- ordered Mg0.4Hg0.6Te0.8Se0.2 [#119]: hybrid DFT (HSE06) lattice constant a 4.564 Å, lattice constant c 31.72 Å, density 6.231 g/cm³, mean distance to the nearest neighbour 2.761 Å, mean distance from Te to its 4 nearest neighbours 2.819 Å
- CsKPdH6 [F-43m]: LAK energy of mixing from K2PdH6 and Cs2PdH6 in the Fm-3m structure 22.63 meV/atom